Computed values

- Mg solute atom at the [1-10]-axis Σ11 symmetric tilt CSL boundary on the (113) plane of fcc Al, replacing Al at the most open boundary site, coverage of one solute atom per 0.93 nm²: r2SCAN meta-GGA (remark: this method missed its lab check) ΔE_seg (bulk Al substitutional reference, negative = exothermic segregation) -0.13 eV